Within the study of a defect (r2SCAN+rVV10, against HSE06's band edges), interstitial Mg in ordered AgInTe1.5Se0.5 in #5 is found to have an E_f(defect) at E_F = (E_V + E_C)/2 for the most favorable chemical potentials of 2.05 eV and a midgap interstitial formation energy E_form relative to the elemental phase of -0.36 eV.

Nb on Cu's site in Cu2ZnGeTeS3 in Cm was studied in the study of a defect (r2SCAN, against HSE06's band edges), where its E_f(defect) at E_F = (E_V + E_C)/2 for the most favorable chemical potentials equals 3.45 eV.

Interstitial Co in FeSi-type RuSi was studied in the study of a defect (r2SCAN, against HSE06's band edges), where its E_f(defect) at E_F = (E_V + E_C)/2 for the most favorable chemical potentials equals 3.26 eV and its midgap interstitial formation energy E_form relative to the elemental phase equals 3.26 eV.

P on S's site in Cu2HgSiS4 in Pmn21 was studied in the study of a defect (r2SCAN+rVV10, against HSE06's band edges), where its E_f(defect) at E_F = (E_V + E_C)/2 for the most favorable chemical potentials equals 0.80 eV.

Within the study of a defect (r2SCAN, against HSE06's band edges), substitutional Be on the Si site in 3C-SiC in #216 is found to have an E_f(defect) at E_F = (E_V + E_C)/2 for the most favorable chemical potentials of 3.41 eV.

Within the study of a defect (r2SCAN+rVV10, against HSE06's band edges), substitutional Ag on the Hg site in ordered Hg0.4Cd0.6Se0.2S0.8 in #119 is found to have an E_f(defect) at E_F = (E_V + E_C)/2 for the most favorable chemical potentials of 0.51 eV and a formation energy of the defect on its preferred site (Fermi level at midgap, most favourable chemical potentials) of 0.51 eV.

Within the study of a defect (r2SCAN+rVV10, against HSE06's band edges), interstitial Na in In3GaSb4 in P-43m is found to have an E_f(defect) at E_F = (E_V + E_C)/2 for the most favorable chemical potentials of 0.27 eV and a midgap interstitial formation energy E_form relative to the elemental phase of -0.51 eV.

Within the study of a defect (r2SCAN, against HSE06's band edges), interstitial Au in La3Al5O12 in #230 is found to have an E_f(defect) at E_F = (E_V + E_C)/2 for the most favorable chemical potentials of 4.63 eV and an E_f(Au_i) at E_F = E_VBM + E_g/2 with μ_Au at its elemental value of 4.63 eV.

Within the study of a defect (r2SCAN, against HSE06's band edges), substitutional Mg on the Cu site in Sm3Cu3Sb4 in #220 is found to have an E_f(defect) at E_F = (E_V + E_C)/2 for the most favorable chemical potentials of 1.76 eV.

Interstitial H in K3DyAs2S8 in #15 was studied in the study of a defect (r2SCAN+rVV10, against HSE06's band edges), where its E_f(defect) at E_F = (E_V + E_C)/2 for the most favorable chemical potentials equals 1.12 eV.

Within the study of a defect (r2SCAN, against HSE06's band edges), Mn on Zr's site in Pb3ZrTi2O9 in Pmm2 is found to have an E_f(defect) at E_F = (E_V + E_C)/2 for the most favorable chemical potentials of 0.26 eV.

Within the study of a defect (r2SCAN, against HSE06's band edges), interstitial S in Sr3MoO6 in #148 is found to have an E_f(defect) at E_F = (E_V + E_C)/2 for the most favorable chemical potentials of 1.81 eV and a midgap interstitial formation energy E_form relative to the elemental phase of 0.43 eV.

Within the study of a defect (r2SCAN, against HSE06's band edges), interstitial Cl in wurtzite CdTe is found to have an E_f(defect) at E_F = (E_V + E_C)/2 for the most favorable chemical potentials of 1.35 eV and a midgap interstitial formation energy E_form relative to the elemental phase of -0.15 eV.

Within the study of a defect (r2SCAN, against HSE06's band edges), substitutional C on the N site in hexagonal GaN is found to have an E_f(defect) at E_F = (E_V + E_C)/2 for the most favorable chemical potentials of 1.97 eV.

Within the study of a defect (r2SCAN+rVV10, against HSE06's band edges), interstitial H in ScTeI in #59 is found to have an E_f(defect) at E_F = (E_V + E_C)/2 for the most favorable chemical potentials of 1.75 eV.

Si on S's site in Cd4ZnS5 in R3m was studied in the study of a defect (r2SCAN, against HSE06's band edges), where its E_f(defect) at E_F = (E_V + E_C)/2 for the most favorable chemical potentials equals 2.36 eV.

Substitutional Sn on the Te site in ordered Mg0.5Zn0.5Te in #115 was studied in the study of a defect (r2SCAN+rVV10, against HSE06's band edges), where its E_f(defect) at E_F = (E_V + E_C)/2 for the most favorable chemical potentials equals 2.26 eV.

Within the study of a defect (r2SCAN+rVV10, against HSE06's band edges), As on the In site in ordered In0.875Al0.125As in #216 is found to have an E_f(defect) at E_F = (E_V + E_C)/2 for the most favorable chemical potentials of 1.04 eV.

Within the study of a defect (r2SCAN, against HSE06's band edges), interstitial Ga in ZnMoO4 in #2 is found to have an E_f(defect) at E_F = (E_V + E_C)/2 for the most favorable chemical potentials of 1.92 eV and a midgap interstitial formation energy E_form relative to the elemental phase of -0.26 eV.

Substitutional Li on the Cd site in CuCdGaS3 in #8 was studied in the study of a defect (r2SCAN, against HSE06's band edges), where its E_f(defect) at E_F = (E_V + E_C)/2 for the most favorable chemical potentials equals -0.12 eV and its formation energy of the defect on its preferred site (Fermi level at midgap, most favourable chemical potentials) equals -0.12 eV.

Substitutional Ag on the Ca site in CaGa2O4 in #14 was studied in the study of a defect (r2SCAN, against HSE06's band edges), where its E_f(defect) at E_F = (E_V + E_C)/2 for the most favorable chemical potentials equals 1.55 eV.

Within the study of a defect (r2SCAN, against HSE06's band edges), interstitial Na in Cu2HgSnTe4 in #121 is found to have an E_f(defect) at E_F = (E_V + E_C)/2 for the most favorable chemical potentials of 0.71 eV and a midgap interstitial formation energy E_form relative to the elemental phase of -0.89 eV.

Within the study of a defect (r2SCAN, against HSE06's band edges), an O interstitial in Tl4V2O7 in #164 is found to have an E_f(defect) at E_F = (E_V + E_C)/2 for the most favorable chemical potentials of 1.21 eV, a midgap interstitial formation energy E_form relative to the elemental phase of 0.11 eV and a formation energy of the defect on its preferred site (Fermi level at midgap, most favourable chemical potentials) of 1.21 eV.

Interstitial In in ordered Sn0.75Ge0.25O2 in #71 was studied in the study of a defect (r2SCAN, against HSE06's band edges), where its E_f(defect) at E_F = (E_V + E_C)/2 for the most favorable chemical potentials equals 1.00 eV and its midgap interstitial formation energy E_form relative to the elemental phase equals 0.41 eV.

Interstitial Ni in Ca3SiO in #62 was studied in the study of a defect (r2SCAN, against HSE06's band edges), where its E_f(defect) at E_F = (E_V + E_C)/2 for the most favorable chemical potentials equals 1.19 eV and its midgap interstitial formation energy E_form relative to the elemental phase equals 0.96 eV.

Within the study of a defect (r2SCAN+rVV10, against HSE06's band edges), interstitial Zn in beta-SnS in #63 is found to have an E_f(defect) at E_F = (E_V + E_C)/2 for the most favorable chemical potentials of 1.70 eV and a midgap interstitial formation energy E_form relative to the elemental phase of 0.75 eV.

Interstitial Cl in Sr2Al6O11 in #58 was studied in the study of a defect (r2SCAN, against HSE06's band edges, with one trapped carrier's self-interaction removed), where its E_f(defect) at E_F = (E_V + E_C)/2 for the most favorable chemical potentials equals 1.97 eV and its midgap interstitial formation energy E_form relative to the elemental phase equals 0.49 eV.

Within the study of a defect (r2SCAN, against HSE06's band edges), interstitial Co in hexagonal Al4SiC4 is found to have an E_f(defect) at E_F = (E_V + E_C)/2 for the most favorable chemical potentials of 3.47 eV and a midgap interstitial formation energy E_form relative to the elemental phase of 2.78 eV.

Within the study of a defect (r2SCAN+rVV10, against HSE06's band edges), a Ga interstitial in ordered GaSb0.25As0.75 in #215 is found to have an E_f(defect) at E_F = (E_V + E_C)/2 for the most favorable chemical potentials of 2.15 eV and a midgap interstitial formation energy E_form relative to the elemental phase of 2.15 eV.

Interstitial Cu in ordered Mg0.25Hg0.5Cd0.25Te in #121 was studied in the study of a defect (r2SCAN+rVV10, against HSE06's band edges), where its E_f(defect) at E_F = (E_V + E_C)/2 for the most favorable chemical potentials equals 0.67 eV and its midgap interstitial formation energy E_form relative to the elemental phase equals 0.67 eV.

Interstitial Ni in ordered Sn0.125Ge0.875Te in #160 was studied in the study of a defect (r2SCAN+rVV10, against HSE06's band edges), where its E_f(defect) at E_F = (E_V + E_C)/2 for the most favorable chemical potentials equals 1.18 eV and its midgap interstitial formation energy E_form relative to the elemental phase equals 0.65 eV.

Within the study of a defect (r2SCAN+rVV10, against HSE06's band edges), interstitial F in In5SnSb3Te in #1 is found to have an E_f(defect) at E_F = (E_V + E_C)/2 for the most favorable chemical potentials of 0.79 eV and a midgap interstitial formation energy E_form relative to the elemental phase of -2.98 eV.